## SrGdAu2Ge2 (space group P-3m1)
r²SCAN results
E_f: -0.81 eV/atom

## SnCaGeO5 (space group C2/c, monoclinic)
r2SCANh results
E_f: -2.31 eV/atom

## OsLiB (space group Fdd2, orthorhombic)
r²SCAN results
E_f: -0.20 eV/atom

## Be2CaAsP (space group Pnma, orthorhombic)
r²SCAN results
E_f: -0.76 eV/atom

## Ir2FeMn5Ge (space group Pmn21, orthorhombic)
r²SCAN results
E_f: -0.24 eV/atom

## Bi2AgCs5 (space group P63/mmc, hexagonal), ISPIN = 1
GGA-PBE results
E_f: -0.35 eV/atom

## CaTcAsH (space group P4/nmm)
r²SCAN results
E_f: -0.68 eV/atom

## FeMnLiO3 (space group C222, orthorhombic)
r2SCAN+U results
E_f: -1.93 eV/atom

## La6MgInC2 (space group Pmc21)
r2SCAN+rVV10 results
E_f: -0.29 eV/atom

## BaTlSe2 (space group I-42m, tetragonal)
r2SCAN+rVV10 results
E_f: -1.36 eV/atom

## La2RhIr (space group Amm2)
r²SCAN results
E_f: -0.76 eV/atom

## VCuNaS3 (space group Pnma, orthorhombic)
r²SCAN results
E_f: -1.00 eV/atom

## CrLaSe2Cl (space group Cmcm, orthorhombic)
r²SCAN results
E_f: -1.72 eV/atom

## PaN2 (space group P1, triclinic)
r²SCAN results
E_f: -1.63 eV/atom

## Cd4OF6 (space group P42/nmc)
r²SCAN results
E_f: -2.27 eV/atom

## Si7B6O23 (space group Ima2)
r²SCAN results
E_f: -2.78 eV/atom